* Ta [Im-3m, no. 229], (100) equi-biaxial tensile straining with free Poisson relaxation perpendicular to the plane: r2SCAN in-plane Cauchy stress (σ_1 + σ_2)/2 under 0.8% biaxial strain 1.80 GPa, in-plane Cauchy stress (σ_1 + σ_2)/2 under 2% biaxial strain 4.35 GPa, in-plane Cauchy stress (σ_1 + σ_2)/2 under 3% biaxial strain 5.97 GPa, in-plane Cauchy stress (σ_1 + σ_2)/2 under 3.5% biaxial strain 6.43 GPa, in-plane Cauchy stress (σ_1 + σ_2)/2 under 3.8% biaxial strain 6.39 GPa, in-plane Cauchy stress (σ_1 + σ_2)/2 under 4% biaxial strain 6.11 GPa